r2SCAN+rVV10 predicts that a Cl atom (bonded to Ti, and to Ga of the surface) of intact adsorbed TiCl4 on bare amorphous InGaZnO4 substrate (coverage 0.86 × 10¹⁴ cm⁻²) (remark: one small patch, and a learned potential made the glass) has an internuclear distance of the chlorine-titanium bond of 2.33 angstrom, a distance from adsorbate Cl to the bonded surface Ga atom of 2.54 angstrom and a z − z(top heavy atom of the adsorbate-free surface) of 0.4 angstrom.

ωB97M-V/SMD//B3LYP-D4 with 12 explicit outer waters predicts that the aqueous [Ni(CN)(H2O)5]⁺ ion (octahedral, triplet, ligand bound by 1 C; ligand, in any protonation state: cyanide) has a combined IAO charge of all outer-sphere H2O molecules of 0.36 e.

DFT-PBEsol gives rutile TiO2 with 1 Ti replaced by Hf in a supercell of 8 formula units (space group C2/m, zero stress) (remark: not checked against measurements) a lowest zone-center optical phonon frequency of the 24-atom cell without LO-TO splitting of 43 1/cm and a frequency of the highest zone-center optical mode (24 atoms per cell, no LO/TO splitting) of 807 1/cm.

DFT-r2SCAN predicts that an O atom (bonded to 2 In and 1 Ga; 3.45 Å from the defect) at interstitial H (charge -1; as a hydroxyl; nearest metals In at 2.7 Å, In at 2.8 Å, In at 2.9 Å, Ga at 2.9 Å and Zn at 3.1 Å) in amorphous indium gallium zinc oxide with an atomic ratio of In:Ga:Zn = 3:1:1 (remark: such values missed their lab check; a learned potential made the glass; it may ionize in a larger cell; metals trap two of the electrons, and in HSE06 such forms are almost never as stable as charge +1; includes a lasting rearrangement of the glass) has a C_Q(¹⁷O) of 5.65 MHz and a quadrupole asymmetry parameter η of 0.46.